Formula, Symmetry, Case, Theory, Remark, E_surf [J m-2], lab value
Co2CuAl, C2/c, "(001) surface, 8.3 Å film", EAM (force field), -, 1.53, -
GeN2OSi(100) slab, "P21, monoclinic", 14.4 Å film, SevenNet-l3i5 (machine-learned potential), -, 1.66, -
Ag2Li(0001) slab, "P-3m1, trigonal", 6.8 Å film, PBE+D3, -, 1.05, -
Li2GaAlO4, C2/m, "(010) surface, 5.7 Å film", revPBE+D3(BJ), -, 2.36, -
MoGeSi, I4mm, "(110) surface, 6.9 Å film", PET-OMat-S (machine-learned potential), -, 1.69, -
Si4TiV(010) slab, "Amm2, orthorhombic", 7.0 Å film, PET-OMat-S (machine-learned potential), -, 1.83, -
N5Sc4Y(001) slab, "I4/m, tetragonal", 9.1 Å film, GGA-PBEsol, -, 1.20, -
As2Pd2Sr(100) slab, "I4/mmm, tetragonal", 8.9 Å film, PET-MAD-S 1.6 (machine-learned potential), -, 0.83, -
Co2GeSi(001) slab, "P21, monoclinic", 13.4 Å film, GGA-PBEsol, doubtful: it includes the strain energy of another functional's geometry, 2.20, -
Fe4Ni(001) slab, "I4/mmm, tetragonal", 14.2 Å film, EAM (force field), -, 1.73, -
NbW(100) slab, "Cmmm, orthorhombic", 8.0 Å film, MACE-MPA-0 (machine-learned potential), -, 2.99, -
NiPdSi2(100) slab, "P21, monoclinic", 9.0 Å film, MACE-MPA-0 (machine-learned potential), -, 1.05, -
GdY2N3, P-3m1, "(11-20) surface, 3.4 Å film", GGA-PBEsol, -, 1.66, -
C54-titanium disilicide(001) slab, -, 10.6 Å film, GGA-PBE, doubtful: it includes the strain energy of another functional's geometry, 1.85, -
Cd2MgS3(010) slab, "Imm2, orthorhombic", 6.1 Å film, GGA-PBEsol, -, 0.48, -
MoN2W(11-20) slab, "P3m1, trigonal", 4.4 Å film, PET-MAD-S 1.6 (machine-learned potential), -, 1.43, -
NbTaTc2(110) slab, "Fm-3m, cubic", 9.0 Å film, GGA-PBE, -, 2.82, -
α-quartz silicon dioxide(0001) slab, -, 7.4 Å film, GGA-PBE, -, 2.17, "SiO2 (quartz, P3121): mean surface energy = 0.78 J/m² (powder)"
vanadium(IV) oxide(R), -, "(001) surface, 7.0 Å film", GGA-PBEsol, -, 1.45, -
Heusler Co2MnSi, Fm-3m, "(110) surface, 5.9 Å film", SevenNet-0 (machine-learned potential), -, 1.79, -
CHfZr(100) slab, "Pmn21, orthorhombic", 10.0 Å film, LDA, -, 2.78, -
B2 CoFe, Pm-3m, "(110) surface, 10.0 Å film", GGA-PBEsol, doubtful: it includes the strain energy of another functional's geometry, 3.18, -
marcasite iron ditelluride(001) slab, -, 5.8 Å film, SevenNet-0 (machine-learned potential), -, 0.79, -
lutetium trifluoride(10-10) slab, "P-3m1, trigonal", 13.4 Å film, GGA-PBEsol, -, 0.33, -
pyrite-type PtBi2, Pa-3, "(001) surface, 10.1 Å film", PET-OMat-S (machine-learned potential), -, 0.35, -
ZnO, P42/mnm, "(100) surface, 11.1 Å film", rigid-ion Morse (force field), -, 0.96, -
Al2Ce2GeSi(010) slab, "Imm2, orthorhombic", 4.2 Å film, PET-OMat-S (machine-learned potential), -, 0.93, -
Ge2Ru2Th(100) slab, "I4/mmm, tetragonal", 6.4 Å film, r²SCAN, -, 2.03, -
rutile-type tungsten(IV) oxide(110) slab, -, 3.5 Å film, r²SCAN, -, 1.65, -
HfN3Zr2(001) slab, "Immm, orthorhombic", 4.8 Å film, PET-OMAD-S (machine-learned potential), -, 2.81, -
A-type europium sesquioxide(0001) slab, "P-3m1, trigonal", 11.9 Å film, GGA-PBE, -, 0.63, -
BiHfPd(110) slab, "I4mm, tetragonal", 9.6 Å film, r2SCAN+SOC, doubtful: it includes the strain energy of another functional's geometry, 0.99, -